e + Hf(NH₂)₄ → NH₂ + Hf(NH₂)₃+ + 2e (dissociative ionization, gas phase)
functional: r2SCAN-D4//ωB97X-D3(BJ)
remark: not checked against measurements
reaction threshold energy from thermochemistry at 0 K: 10.18 eV

the gas-phase ion-pair formation e⁻ + Si(NMe2)2(OH) → Si(NMe2)(OH)⁺ + NMe2⁻ + e⁻
functional: ωB97M-V//ωB97X-D3(BJ)
remark: not checked against measurements
reaction threshold energy from thermochemistry at 0 K: 9.56 eV